| crystal | case | theory | remark | result |
|---|---|---|---|---|
| clean ruthenium (10-10) surface | reaction [C6H5N]H* + Hf(NMe2)4 → [C6H5N]Hf(NMe2)3* + HNMe2 (Hf(NMe2)4 = tetrakis(dimethylamido)hafnium) at a full inhibitor layer of aniline (bound by aniline → C6H6N* + ½ H2; 3.3 per nm²), surface cell area 0.92 nm², p = 10 Pa | transition-state theory on optB88-vdW//r2SCAN+rVV10 | not checked against measurements; its electronic state is in doubt; r2SCAN+rVV10's magnetism here may be an artefact; with estimated vibrations | log k_b (base 10, backward reaction, s⁻¹) at 250 °C 7.3; log10 γ (γ = reaction probability per collision) at 250 °C -13.0 |
| bare Ir(111) | reaction Ru(tmm)(CO)3 → C7H5O3Ru* + H* (by C-H scission; Ru(tmm)(CO)3 = tricarbonyl(trimethylenemethane)ruthenium) at a full inhibitor layer of (dimethylamino)trimethylsilane (bound by SiMe3(NMe2) → SiC5H14N* + ½ H2; 1.9 per nm²), less one molecule per cell,, 1.59 nm² cell, gas at 10 Pa | transition-state theory on rev-vdW-DF2//r2SCAN+rVV10 | not checked against measurements; other bonds change too; with estimated vibrations | base-10 logarithm of the per-site net rate in s⁻¹ at 150 °C, assuming no competing reactions 4.2; base-10 logarithm of the per-site net rate in s⁻¹ at 250 °C, assuming no competing reactions 4.2; base-10 logarithm of the per-site net rate in s⁻¹ at 350 °C, assuming no competing reactions 4.1 |